* trigonal Cu2GaAlO4 (P-3m1), uniaxial [11-20] strain of -0.5%: DFT (LDA) average volume per atom 10.1 Å^3/atom